r2SCAN predicts that Sb substituting for Si at the Σ3 (112)[1-10] symmetric tilt grain boundary in fluorite CoSi2 (most stable site, one solute atom per 1.04 nm²) has a shortest Sb-Co distance from the solute of 2.41 Å, a shortest Sb-Si distance from the solute of 2.64 Å, a Bader charge of the Sb solute of 0.17 e and a Voronoi volume of the Sb solute of 18.3 Å³.